According to DFT (r2SCAN), tetragonal NbZn2Ag (#123) (using the NbAu2Ag cell parameters) has a room-temperature resistivity of 21.7 micro-ohm cm.
At the DFT (PBEsol) level, trigonal BaSrAl4O8 (#162) shows a c33 of 151.2 GPa, a c44 of 46.97 GPa, a Hill-averaged Poisson ratio of 0.290, a polycrystalline longitudinal sound velocity of 6.463 km s⁻¹, a transverse wave speed cT in a polycrystalline solid of 3.513 km s⁻¹ and a θD^el of 490.1 K.
According to DFT-LDA, tetragonal AlW4 (#87) has a calculated bandgap of 0.00 eV.
According to DFT (PBEsol), monoclinic Rb3LiI8 (#8) has an average electron effective mass of 0.58 m_e.
According to DFT (r2SCAN), D1a WNi4 (under uniaxial strain of +2.4% in the [110] direction) (remark: without LO-TO splitting) has a maximum zone-center phonon frequency (no LO-TO splitting) of 270 cm^-1.
According to DFT (PBEsol), stannite Cu2HgSnSe4 (#121) has a lowest ω_opt(Γ) (< 0 if imaginary) of 36.12 cm^-1.
According to rVV10, hexagonal Hf4C2SbTe (#187) has a cell volume per atom of 18.0 A^3/atom.
At the DFT (r2SCAN) level, tetragonal MgInGaTe4 (#82) shows a harmonic average of the effective mass of holes over crystal directions of 0.315 m_e, an isotropic shear modulus μ (Hill approximation) of 15.66 GPa, an aggregate Young's modulus Y (VRH) of 39.48 GPa, a c11 of 40.15 GPa and a c12 of 21.02 GPa.
At the DFT (PBEsol) level, Ti6AlSiC4 (P-6m2) shows a density of states N(E) averaged over approximately EF ± 0.4 eV of 0.317 states/eV per atom.
According to DFT (PBEsol), monoclinic Ta3VC2 (#6) has a density of states N(E) averaged over approximately EF ± 0.2 eV of 0.330 states/eV per atom, an isotropic shear modulus μ (Hill approximation) of 135.0 GPa, an aggregate Young's modulus Y (VRH) of 344.7 GPa, a polarization-averaged intraband plasma energy of 3.005 eV, a ρ × λ (directional average) of 23.38 10⁻¹⁶ Ω m² and a Hill-averaged Poisson ratio of 0.276.
At the MACE-MPA-0 (machine-learned potential) level, SrYGa (P4/nmm) shows a bulk elastic modulus of 33 GPa.
According to DFT (r2SCAN), Sr2AlO3H (I4mm) (-1.5% biaxial strain in the (110) plane) has a lowest ω_opt(Γ) (< 0 if imaginary) of 132.7 cm^-1, a mean clamped-ion dielectric constant of 3.557 and an isotropically averaged refractive index n(λ → ∞) of 1.886.
According to HISS, rhombohedral LiMgH3 (#161) has a cell volume per atom of 9.3 A^3/atom.
According to hybrid DFT (HSE06), trigonal Si2MoVN4 (#156) has a ΔEf of -0.48 eV/atom.
According to WC, hexagonal RuAg3 (#187) (remark: doubtful) has an avg. Fermi velocity vF of 4.471 10⁵ m/s and a largest atomic spin magnetic moment of 0.566 Bohr magnetons.
At the hybrid DFT (HSE06) level, monoclinic Mg2Hg2S2SeTe (#8) shows an average electron effective mass of 0.15 m_e.
At the DFT (r2SCAN) level, cubic MgHfAu2 (#225) (using the MgHfPd2 cell parameters) shows a density of states N(E) averaged over approximately EF ± 0.2 eV of 0.433 states/eV per atom and an avg. Fermi velocity vF of 7.108 10⁵ m/s.
At the hybrid DFT (HSE06) level, tetragonal AuAg2In (#119) shows a cell volume per atom of 18.6 A^3/atom.
At the PET-MAD-S 1.6 (machine-learned potential) level, tetragonal LiGaS2 (#122) (remark: without LO-TO splitting) shows a maximum zone-center phonon frequency (no LO-TO splitting) of 377 cm^-1.
At the hybrid DFT (HSE06) level, hexagonal Ti3Ir2Ga3 (#189) shows a calculated bandgap of 0.00 eV.
At the r²SCAN+D3(BJ) level, rhombohedral Ba3Sc4O9 (#148) (remark: doubtful: the cell's symmetry or starting geometry may have kept it from a lower structure) shows a mean clamped-ion dielectric constant of 4.330.
According to MACE-MPA-0 (machine-learned potential), SrMgZn2Al2 (P-3m1) has a ΔEf of -0.20 eV/atom.
According to optB88-vdW, monoclinic Rb2Li2GeO4 (#12) has a ΔEf of -1.88 eV/atom.
At the DFT (PBEsol) level, Pb4Cd2Se5Te (P-3m1) (+1.5% biaxial strain in the (0001) plane) shows an elastic strain energy of 2.950 meV/atom and a mean in-plane normal stress in the tension-positive convention of 1.150 GPa.
According to DFT (PBEsol), tetragonal CaMg2Zn3 (#123) (remark: without LO-TO splitting) has a maximum zone-center phonon frequency (no LO-TO splitting) of 244 cm^-1.
According to HISS, ZrPt2S2Se4 (P3m1) has a calculated direct band gap of 1.156 eV.
At the TASK level, orthorhombic Ag2SiS2Te (#44) shows a calculated direct band gap of 1.701 eV.
According to HISS, tetragonal MgY2Ag (#123) has a lowest ω_opt(Γ) (< 0 if imaginary) of 90.18 cm^-1.
According to MACE-MPA-0 (machine-learned potential), rhombohedral La3FeBi (#160) ((0001) plane strained biaxially by +1%) has an elastic strain energy of 1.761 meV/atom and a mean in-plane normal stress in the tension-positive convention of 0.925 GPa.
At the WC level, CuGeAsTe (R3m) shows a density of states N(E) averaged over approximately EF ± 0.2 eV of 0.299 states/eV per atom and an avg. Fermi velocity vF of 4.525 10⁵ m/s.
According to AM05, tetragonal CaAuZn2Sn (#107) has a cell volume per atom of 21.0 A^3/atom.
At the DFT (PBEsol) level, CsAuZnSe2 (Cmme) shows a calculated bandgap of 1.65 eV.